PBEsol gives PdAuSn8 [C222, orthorhombic] (remark: without LO-TO splitting) a highest zone-center phonon frequency of 158 cm⁻¹. PBE+D3(BJ) predicts that Mo2S2SeTe [P3m1] has a calculated widest gap near the Fermi level of 0.274 eV and a calculated gap between filled and empty levels of 0.274 eV.